First-principles data

r²SCAN predicts that Al₃Sc (L12, Cu3Au structure type), Σ5 (310)[001] symmetric tilt GB, Cl on Al site (replacing the least crowded aluminum atom, one solute atom for every 1.06 nm²) (remark: not checked against measurements) has a segregation energy E_seg (zero: solute substituting in bulk Al₃Sc, negative: bound) of -1.77 eV.